DFT results

When hydroxylated m-HfO2(001) (7.6 bridging OH/nm²) after adsorption of 3.8 HCl/nm² (lateral cell area of 1.05 nm²) is calculated with r2SCAN+rVV10 (remark: from a provisional projection), the initial-state average ICOHP of the back bonds to Hf left unbroken, for surface O that gains 1 added H neighbours is -6.67 eV and the ⟨ICOHP⟩ of intact O–Hf backbonds, after modification, surface O with 1 added H is -4.95 eV.